HSE06 hybrid DFT gives bismuth scandium oxide (BiScO3) in R3c a calculated lowest direct bandgap of 4.28 eV.